First-principles data

We ran DFT-r2SCAN on a Zn atom (bonded to 4 O; 2.51 Å from the defect) at interstitial H (charge +1; as a hydroxyl; nearest metals Zn at 2.5 Å, Zn at 2.5 Å, In at 2.8 Å, Zn at 3.4 Å and In at 3.5 Å) in a-InGaZnO₄ at a low density of 5.53 g/cm³ (remark: not checked against measurements; a learned potential made the glass; without the cell's charged background, about 0.2 eV higher per unit of positive charge; with the core hole its sign may differ) and found that its initial-state Zn 1s binding-energy shift (relative to its element's mean in the defect-free film) is -0.12 eV and its initial-state Zn 1s binding-energy shift (relative to the same atom without the defect) is 0.51 eV.